| Crystal | Case | Method | Remark | Result |
|---|---|---|---|---|
| initially bare Ge(100), with buckled dimers (p(2×2)), then modified (added HBr: 0.8 per nm²) | recoil ejection of Br from the surface, kick along the outward normal to the Br atom, which has 1 Br-Ge bond to the surface and is outermost, 1.28 nm² cell at 0 K | r2SCAN molecular dynamics | not checked against measurements | estimated outward kinetic energy E_k retained by the bromine atom after ejection by a recoil of 3.839 eV 0.10 eV; estimated outward kinetic energy E_k retained by the bromine atom after ejection by a recoil of 4.947 eV 1.37 eV |
| Br/Ru(0001) at a coverage of 1.3 atoms/nm² | recoil ejection of Br from the surface, kick along the outward normal to the Br atom, which has 3 Br-Ru bonds to the surface and is outermost, 0.76 nm² cell at 0 K | r2SCAN molecular dynamics | not checked against measurements | estimated outward kinetic energy E_k retained by the bromine atom after ejection by a recoil of 3.94 eV 0.14 eV; estimated outward kinetic energy E_k retained by the bromine atom after ejection by a recoil of 5.501 eV 1.72 eV |